With optB86b-vdW on r2SCAN geometries, we obtain for In on V's site in VN (P-6m2) (remark: not checked against measurements; a structure wasn't relaxed in its final electronic state) a solution energy of In relative to bulk In and bulk V of 6.81 eV. With optB88-vdW//rev-vdW-DF2, we obtain for the reaction Al(CH3CH(CH2)CH3)2(N(CH3)2)* → Al(CH3CH(CH2)CH3)2* + N(CH3)2* on Al-terminated D023-ZrAl3(110) (remark: this method puts whole depositions too far uphill) a ΔE_rxn (species adsorbed separately) of -0.25 eV. With r2SCAN+rVV10, we obtain for O2 adsorbed on GaN(10-10) with one OH on each top Ga and one H on each top N (1.01 intact molecules per nm²) a surface deformation energy of 0.00 eV, a deformation energy of the adsorbate of 0.00 eV, an interaction energy between the deformed adsorbate and the deformed surface of -0.18 eV, a nonlocal vdW term of the adsorption energy of -0.11 eV, a change in vibrational zero-point energy (ZPE) due to adsorption of 0.02 eV and a harmonic wavenumber of the highest-frequency adsorbate mode of 1620 cm⁻¹. With a collision-limit estimate on PBE0-D3(BJ), we obtain for the gas-phase reaction Ga(CF3)Cl2 → GaCl2 + CF3 (remark: not checked against measurements) a log10 of an upper bound on the high-pressure rate constant in s⁻¹ at 200 °C of -9.8, a log10 of an upper bound on the high-pressure rate constant in s⁻¹ at 300 °C of -4.8 and a log10 of an upper bound on the high-pressure rate constant in s⁻¹ at 400 °C of -1.3. With LAK on r2SCAN geometries, we obtain for a metal with a share of the trapped electrons at interstitial H (charge -1; with two electrons trapped on metals) in In-Zn-O in the amorphous phase (In:Zn at. ratio 1:3) (remark: such values missed their lab check, which had only other elements; a learned potential made the glass; most sites may ionize in a larger cell; most sites include a lasting rearrangement of the glass; most sites are probably less stable than at charge +1) a ¹¹⁵In NMR quadrupolar coupling magnitude abs(C_Q), averaged over 25 In sites of 229 MHz, a smallest ¹¹⁵In NMR quadrupolar coupling magnitude C_Q among 25 sites where the atom in question is indium of 127 MHz, a highest absolute value of C_Q(¹¹⁵In) across 25 sites occupied by indium of 409 MHz, a 1σ width of the distribution of indium-115 quadrupolar coupling (C_Q) magnitudes over 25 In sites of 85 MHz, a ¹¹⁵In C_Q magnitude (mean of the 7 sites with 3 O neighbors) of 322 MHz and a ¹¹⁵In C_Q magnitude (mean of the 15 sites with 4 O neighbors) of 202 MHz. Calculations on gaseous ZnH(vinyl) (name: hydrido(vinyl)zinc) with binary-encounter-Bethe (BEB) theory on G0W0 levels//ωB97X-D3(BJ) (remark: not checked against measurements) yield an electron energy at the peak of the ionisation cross section of 78 eV. With rev-vdW-DF2, we obtain for Cl elimination from adsorbed SiCl4 to adsorbed SiCl3 on Si-terminated IrSi(011) (lattice axes b < a < c) carrying 5.1 F/nm² (lateral cell area: 1.57 nm²) (remark: the barrier may be too high, as the path starts above the reactants' lowest state; the surface itself rearranges; the layer rearranges into a higher form than its reference, and a lower one may exist) a breaking Cl-Si bond distance at the TS of 2.27 Å, a ν‡ (magnitude of the imaginary frequency, fixed slab) of 126 cm⁻¹, a Bader charge on the adsorbate in the transition state (net) of -0.06 e and a ZPE correction to the forward barrier of -0.02 eV. With rev-vdW-DF2, we obtain for the reaction SiH2I2* → SiHI2* + H* on Ru/Si-terminated CsCl-type RuSi(110) precovered with 2.1 tmm per nm² (0.97 nm² cell, tmm: trimethylenemethane) (remark: not checked against measurements; the surface itself rearranges; the layer rearranges into a higher form than its reference, and a lower one may exist; it may split as it lands) a ΔE_rxn (species adsorbed separately) of -1.01 eV.